Calculated properties

According to GGA-PBEsol, a (010)-oriented surface of monoclinic scandium niobium oxide (ScNb2O6) [P2_1/c, #14] (film thickness 9.5 Å) has an E_vac − E_CBM of 4.27 eV.
According to r²SCAN, hexagonal LaSF(11-20) [P-6m2, #187] (film thickness 16.4 Å) has an E_vac − E_CBM of 3.07 eV.
According to HSE, a (11-20)-oriented slab of magnesium zinc phosphide (MgZn2P2) (approximately 8 Å thick, indexed in the ordered unit cell, with Cd on the outermost Zn sites) has an E_vac − E_CBM of 3.61 eV.
According to r2SCAN+D3(BJ), a sheet of GaSF [Pnnm] (2 layers) has an E_vac − E_CBM of 4.66 eV.